{"formula": "gaseous BMe(PH3)", "case": "name: methyl(phosphine)boron", "xc": "ωB97X-D3(BJ)", "remark": "a ground state's spin is unsure", "Hirshfeld charge of the boron atom [e]": -0.11, "net Hirshfeld charge on the Me ligand [e]": -0.10, "net charge on coordinated phosphine from Hirshfeld population analysis [e]": 0.20, "B Hirshfeld spin population": 1.16, "net Hirshfeld spin population (α − β) on Me": 0.19, "Hirshfeld fragment spin of the phosphane ligand": 0.65}
{"formula": "gaseous InCpMe", "case": "name: (cyclopentadienyl)(methyl)indium", "xc": "CCSD(T)//ωB97X-D3(BJ)", "remark": "not checked against measurements", "IE_v [eV]": 6.52, "AIE [eV]": 5.84, "VEA [eV]": 1.11, "AEA (anion rearranges) [eV]": 1.85, "anion vertical detachment energy (after anion rearrangement) [eV]": 2.51}
{"formula": "substitutional N at the O site in a-InGaZnO with In:Ga:Zn = 3:1:1", "case": "charge +1, as N bonded to an O, with O bonded to Ga at 1.95 Å, Ga at 1.96 Å, and N bonded to Zn at 1.95 Å, Zn at 2.01 Å, In at 2.27 Å", "xc": "r2SCAN", "remark": "a learned potential made the glass", "O–N bond distance [angstrom]": 1.552, "harmonic wavenumber of the highest localised defect vibration (host immobilised) [1/cm]": 717, "Bader effective charge of that O [e]": -0.90, "Bader effective charge of that N [e]": -0.86}
{"formula": "gas-phase dissociative ionization e⁻ + BMe2(NH3) → BMe2 + NH3⁺ + 2 e⁻", "xc": "CCSD(T)//ωB97X-D3(BJ)", "remark": "not checked against measurements", "thermochemical reaction threshold ΔE(0 K) [eV]": 10.96}
{"formula": "solid Ir2(cod)2(OEt)2", "case": "molecular crystal in the P2/c structure, primitive cell of 2 formula units", "xc": "rev-vdW-DF2", "density ρ [g/cc]": 2.375, "cell edge length parallel to the unique axis [angstrom]": 6.279}
{"formula": "hcp Ru(0001) with an ordered adlayer of one O atom per two primitive surface cells", "case": "p(2×1) pattern, 13 Å² surface cell", "xc": "LAK + Boltzmann transport", "remark": "the same calculation in r2SCAN missed its lab check; the layer's order was imposed", "non-specularity 1 − p of electron scattering (0 if specular)": 0.325, "surface-scattering contribution to the resistivity–thickness product per surface, thick-film limit [μΩ cm nm]": 2.33}
{"formula": "aqueous conversion of [NbOF2(OH)2(H2O)]⁻ (distorted octahedral, singlet) to [NbOF2(OH)2]⁻ (square pyramidal, singlet)", "case": "reaction balanced with liquid water", "xc": "r2SCAN-D4/SMD//B3LYP-D4 with no outer waters", "remark": "not checked against measurements", "standard Gibbs energy change at 25 °C [kJ/mol]": 2.3}
{"formula": "gas-phase reaction BF(OH)2 → BF(OH) + OH", "xc": "a collision-limit estimate on r2SCAN-D4//PBE0-D3(BJ)", "remark": "not checked against measurements", "log10 of the upper-bound first-order rate constant (s⁻¹) in the high-pressure limit at 200 °C": -47.0, "log10 of the upper-bound first-order rate constant (s⁻¹) in the high-pressure limit at 300 °C": -35.6, "log10 of the upper-bound first-order rate constant (s⁻¹) in the high-pressure limit at 400 °C": -27.6}